First-principles data

Compound	Space group	Case	Method	Result
ordered Ge₀.₂Si₀.₈C	Cm	-	PBE	smallest first-neighbour distance of silicon 1.887 Å; longest Si–X distance (X = first-shell neighbor) 1.911 Å
MgCuCl₄	-	2D sheet	PBEsol	work function φ 6.8 eV